Calculated properties

r²SCAN gives Zn3MnSe4 in P-43m a maximum local moment m_max of 4.28 Bohr magnetons, a net magnetization of 0.00 T and a magnetic energy difference ΔE = E_other − E_FM (lowest-energy other order) of -10 meV per magnetic atom.
Boltzmann equation in the hybrid HSE06 gives Cu2Al2TeS3 in C2 an off-diagonal share of the lattice thermal conductivity at 300 K in an HSE06 BTE calculation of 2.73 %, a max-to-min anisotropy ratio of the phonon thermal conductivity at 300 K from HSE06 BTE calculations of 1.29, a lattice thermal conductivity along the least conductive direction at 300 K (BTE, HSE06) of 3.86 W/m·K, a mode-averaged relative phonon linewidth ⟨Γ/ω⟩ (HSE06 + BTE, 300 K) of 3.64 % and an average lattice thermal conductivity at 300 K (HSE06) of 4.51 W/m·K.
r²SCAN predicts that Hf4C2N(001) in C2/m has a vacuum work function of 4.34 eV.
r²SCAN+rVV10 gives Zr2RhCu in Fm-3m a V/N of 17.4 Å³ per atom.
r²SCAN predicts that TiPd2 in I4/mmm has a V/N of 15.2 Å³ per atom.
isotropic Eliashberg theory in r²SCAN predicts that Mg2Cu3Be in P63/mmc has a T_c (iso. Eliashberg, r2SCAN, incl. any SOC correction) of 0.0 K.
r²SCAN gives Mn2FeSi in F-43m a V/N of 11.3 Å³ per atom.
vdW-DF-cx predicts that SbS in P21/c has a net magnetization of 0.00 μ_B/atom.
r²SCAN+rVV10 gives Cu2In2SiS6 in Cc a net magnetization of 0.00 μ_B/atom.
phonons at Γ and the response to a field (r²SCAN) predicts that MgHfN2 in I41/amd has an ε_s (AMSET input) of 42.9 and a ħω_po of 80 meV.
HSE predicts that La2SbS5 in Pbam (temperature: 300) has a lattice part of the thermal conductivity parallel to c at 300 K (Boltzmann transport theory, HSE06 hybrid DFT) of 2.48 W/m·K.
r²SCAN gives Li5YS4(011) in Immm an ionization energy of 4.62 eV.
r²SCAN gives RbGeB3O7(010) in Pna21 a specific surface energy of 0.48 J m⁻².
r²SCAN, with independent particles gives La3AlO in Pm-3m a film k at 365 nm of 2.08 and a film refractive index at 365 nm of 1.33.
HSE gives ilmenite-type MgGeO3 a κ_L along a at 300 K (HSE06, BTE) of 17.58 W/m·K, a BTE-calculated LTC along the b axis at 300 K using HSE06 of 17.58 W/m·K, a lattice part of the thermal conductivity parallel to c at 300 K (Boltzmann transport theory, HSE06 hybrid DFT) of 13.68 W/m·K, a phonon mean free path at which the normalized cumulative κ_L reaches 0.5 (BTE with HSE06, T = 300 K) of 62.1 nm, a HSE06-BTE average κ_lat at 300 K with no isotope scattering of 16.71 W/m·K and a 4-phonon scattering normalised by total scattering for heat-transporting modes at 300 K (phonon Boltzmann equation, HSE06 hybrid DFT) of 3.0 %.
r²SCAN predicts that Y3ScO6 in Ia-3 has a maximum directional lattice thermal conductivity at 300 K from the Boltzmann transport equation with r2SCAN of 8.89 W/m·K.